Simulation summary

We ran r2SCAN on the (131) surface of Lu2Sc4SiS5 in C2/m and found that its vacuum work function is 2.86 eV.